Calculations on BeCd₂ZnSe₄ (#6) (ε_biax = +0.75% in the (100) plane) with mBJ yield a calculated minimum direct band gap of 2.217 eV.